DFT results

Formula & System & Theory & Remark & Result \\
\hline
interstitial molecular N2 in amorphous indium gallium oxide (In:Ga = 1:5) & εF at the CBM, chemical potential taken from N2 gas & HISS & a learned potential made the glass; not checked against measurements; without dispersion & standard deviation of the energy of formation at charge 0 across sites neighbouring voids 0.37 eV \\
electron-induced loss of a singly charged fluorine cation from gas-phase GeF(OH)3 leaving neutral Ge(OH)3 and 2 free electrons & - & CCSD(T)//ωB97X-D3(BJ) & not checked against measurements & thermodynamic threshold energy at 0 K 22.94 eV \\
gaseous InCl2(NHtBu)⁺ & doublet, cation of: (tert-butylamido)dichloroindium & ωB97X-D3(BJ) & the ion is at best metastable & Hirshfeld charge q(In) 0.75 e; Hirshfeld atomic charge of each Cl -0.14 e; Hirshfeld charge on the tert-butylamido ligand 0.53 e; In Hirshfeld spin population 0.02; Hirshfeld spin population per Cl atom 0.00; Hirshfeld spin population on the tert-butylamido ligand 0.97 \\
gas-phase reaction [Ca(OMe)2]2 → 2 Ca(OMe)2 & - & PBE0-D3(BJ) & not checked against measurements & reaction enthalpy for dissociation at 298 K 231.2 kJ mol⁻¹; reaction entropy at a temperature of 298 K and a pressure of 1 bar 145 J/(mol K) \\